Calculated properties

Crystal, Space group, System, Theory, Remark, Highest Γ-point phonon frequency [cm-1]
Ca2OTe, I-42d, -, DFT (r2SCAN), without LO-TO splitting, 427
stannite silver zinc tin sulfide, -, -0.5% biaxial strain in the (110) plane, DFT (PBEsol), without LO-TO splitting, 331